Formula & Symmetry & Theory & Density of states N(E) averaged over approximately E$_F$ ± 0.2 eV [states/eV per atom] \\
\hline
HfZrPtTe$_6$ & P3m1 & DFT-LDA & 0.302 \\